Simulation summary

Q: What does HSE06 on r2SCAN geometries give for a Zn atom (bonded to 4 O; 3.39 Å from the defect) at an O vacancy holding one H (charge +1; as H on metal; the missing O was bonded to 1 In, 1 Ga and 2 Zn; nearest metals Zn at 1.9 Å, Zn at 2.0 Å, Ga at 2.4 Å, In at 2.4 Å and Zn at 2.9 Å) in non-crystalline In–Ga–Zn oxide with [In]:[Ga]:[Zn] = 1:3:6 (remark: such values missed their lab check; a learned potential made the glass; the sign means little, as η is near 1)?
A: The ⁶⁷Zn quadrupolar coupling constant C_Q is -12.3 MHz.

Q: What does LAK on r2SCAN geometries give for a Zn atom (bonded to 5 O; to 4 O without the defect; 2.64 Å from the defect) at interstitial H (charge -1; as a hydroxyl; nearest metals Zn at 2.2 Å, Zn at 2.4 Å, Zn at 2.5 Å, Zn at 2.5 Å and Zn at 2.6 Å) in amorphous InZnO_x (In/Zn = 1/3) (remark: such values missed their lab check; a learned potential made the glass; it may ionize in a larger cell; metals trap two of the electrons, and in HSE06 such forms are almost never as stable as charge +1)?
A: The ⁶⁷Zn quadrupolar coupling constant C_Q is -24.7 MHz.

Task: estimate the DFT (r2SCAN) result for a Zn atom (bonded to 4 O at 1.90 to 2.10 Å) in amorphous GaZnO_x (Ga/Zn = 1/2) (quenched sample no. 7, free of defects) (remark: such values missed their lab check; a learned potential made the glass; the sign means little, as η is near 1).
Answer: ⁶⁷Zn quadrupolar coupling constant C_Q 19.1 MHz and asymmetry parameter of the nuclear quadrupole interaction 1

Q: What does HSE06 on r2SCAN geometries give for a Zn atom (bonded to 4 O; 3.84 Å from the defect) at interstitial H (charge -1; as a hydroxyl; nearest metals Zn at 2.3 Å, Zn at 2.5 Å, Zn at 2.8 Å, Zn at 3.0 Å and Zn at 3.4 Å) in amorphous GaZnO_x (Ga/Zn = 1/5) (remark: such values missed their lab check; a learned potential made the glass; metals trap two of the electrons, and in HSE06 such forms are almost never as stable as charge +1; includes a lasting rearrangement of the glass)?
A: The ⁶⁷Zn quadrupolar coupling constant C_Q is 20.3 MHz.

Q: What does DFT (r2SCAN) give for a Zn atom (bonded to 5 O; 3.65 Å from the defect) at interstitial H (charge -1; as H on metal; nearest metals Zn at 1.7 Å, Zn at 1.9 Å, Zn at 2.5 Å, Zn at 2.8 Å and Zn at 3.1 Å) in non-crystalline In–Ga–Zn oxide with [In]:[Ga]:[Zn] = 2:1:3 (remark: such values missed their lab check; a learned potential made the glass; usually not the lowest form at this charge; includes a lasting rearrangement of the glass)?
A: The ⁶⁷Zn quadrupolar coupling constant C_Q is 25.7 MHz and the asymmetry parameter of the nuclear quadrupole interaction is 0.55.

Q: What does LAK on r2SCAN geometries give for a Zn atom (bonded to 4 O; 2.85 Å from the defect) at two interstitial H from a split H2 (charge 0; as one H on metal and a hydroxyl; the metals nearest to either H are Zn at 1.6 Å, Zn at 2.4 Å, Zn at 2.5 Å, In at 2.6 Å and In at 2.7 Å) in amorphous InZnO_x (In/Zn = 1/5) (remark: such values missed their lab check; a learned potential made the glass; includes a lasting rearrangement of the glass)?
A: The ⁶⁷Zn quadrupolar coupling constant C_Q is 9.9 MHz.

Task: estimate the HSE06 on r2SCAN geometries result for a Zn atom (neighbours O at 1.89, 2.02, 2.06 and 2.15 Å; nearest metal Ga at 2.80 Å; 2.44 Å from the defect) at interstitial H (charge +1; as a hydroxyl; nearest metals Zn at 2.4 Å, Zn at 2.5 Å, Zn at 2.5 Å, Ga at 3.0 Å and Zn at 3.0 Å) in amorphous Ga-Zn oxide (Ga:Zn = 1:1) (remark: such values missed their lab check; a learned potential made the glass).
Answer: ⁶⁷Zn quadrupolar coupling constant C_Q -26.3 MHz and asymmetry parameter of the nuclear quadrupole interaction 0.54

Task: estimate the DFT (r2SCAN) result for a Zn atom (bonded to 3 O; 3.99 Å from the defect) at an O vacancy with one H 2.6 Å away (charge -1; as H on metal; the missing O was bonded to 2 In and 1 Zn; the metals nearest to the vacant site are Zn at 1.7 Å, In at 1.7 Å, In at 1.9 Å, In at 3.2 Å and Zn at 3.7 Å) in amorphous InZnO_x (In/Zn = 1/2) (remark: such values missed their lab check; a learned potential made the glass; metals trap two of the electrons, and in HSE06 such forms are almost never as stable as charge +1).
Answer: ⁶⁷Zn quadrupolar coupling constant C_Q 48.7 MHz and asymmetry parameter of the nuclear quadrupole interaction 0.05